Calculated properties

1. H2/Al3Ti(110) (Al-terminated, Al precoverage 17.1 nm⁻²), supercell area of 1.4 nm²: rev-vdW-DF2 total net Bader charge summed over the adsorbate atoms -0.02 e, ΔΦ (after minus before adsorption) -0.02 eV, highest adsorbate normal-mode frequency (harmonic approximation) 4275 cm-1
2. Pt at the Σ5 symmetric tilt grain boundary on the (310) plane with [001] tilt axis in fcc Cu, solute at the Cu site with the most free volume, 1 atom per 0.81 nm²: DFT-r2SCAN (remark: this method missed its lab check) ΔE_seg (bulk Cu substitutional reference, negative = exothermic segregation) -0.37 eV